Q: What does r²SCAN+rVV10 give for Ge(100)-(2×1) passivated with one H per dimer atom, in which 6.3 H/nm² have been swapped for Cl (cell area 1.28 nm²) (remark: this method missed its lab check on level shifts)?
A: The highest occupied level of the slab's upper half (relative to vacuum) is -6.40 eV and the lowest unoccupied level of the slab's upper half (relative to vacuum) is -5.08 eV.